Calculated properties

hybrid DFT (HSE06) run on diamond cubic Si in Fd-3m, C on Si's site next to Ge on Si's site finished: net magnetic moment of the defect with charge 0 = 0 μ_B
hybrid DFT (HSE06) run on alpha-Al2O3 in R-3c, C on Al's site next to interstitial O (remark: C_Al–O_i(-7) is lower with its parts further apart; the host may rearrange around C_Al–O_i(-7); some electrons of C_Al–O_i(-7) may be the host's own; C_Al–O_i(-7) may not be converged) finished: net magnetic moment of the defect with charge -7 = 0 μ_B
hybrid DFT (HSE06) run on monoclinic hafnia, Hf-site Mg (Mg_Hf) finished: net magnetic moment of the defect with charge 0 = 0 μ_B, net magnetic moment of the defect with charge -2 = 0 μ_B
hybrid DFT (HSE06) run on monoclinic gallium(III) oxide, O monovacancy paired with H at an interstitial site (V_O–H_i) finished: net magnetic moment of the defect with charge +3 = 0 μ_B
hybrid DFT (HSE06) run on monoclinic zirconium dioxide in P21/c, O monovacancy paired with H at an interstitial site (V_O–H_i) finished: net magnetic moment of the defect with charge +3 = 0 μ_B, net magnetic moment of the defect with charge -1 = 0 μ_B, net magnetic moment of the defect with charge -2 = 1 μ_B
hybrid DFT (HSE06) run on wurtzite gallium nitride, Ga-site In paired with Be at an interstitial site (In_Ga–Be_i) finished: net magnetic moment of the defect with charge +2 = 0 μ_B
hybrid DFT (HSE06) run on 4H-SiC in P63mc, Ge on Si's site next to interstitial C (remark: another spin is within 0.1 eV) finished: net magnetic moment of the defect with charge 0 = 2 μ_B